CH3 on clean Ir(111), molecular adsorbate, areal density 0.98 nm⁻² by r2SCAN+rVV10 → shortest C(adsorbate)-Ir(surface) bond length 2.11 Å, largest Δd(C-H) on adsorption 0.013 Å